{"compound": "tetragonal La4Co2PdAuC2", "space_group": "I4/mmm", "method": "TPSS", "remark": "doubtful: it includes the strain energy of another functional's geometry", "energy relative to the composition-weighted average of La2CoPdC and La2CoAuC in their P4/mmm forms [meV/atom]": -0.574}